MoNiB2, (001) film, about 13 Å thick (on the ordered crystal's own axes), with Ir for the outermost Ni
functional: vdW-DF
WF: 4.22 eV

Sr2CaPd3Sb4 (strontium calcium palladium antimonide) (P-4m2), neutral vacant antimony site (site 1 of 3), 30-atom host supercell
functional: DFT (r2SCAN)
average outward displacement of the defect's nearest neighbors: 0.098 Å
greatest distance moved by any host atom: 0.188 Å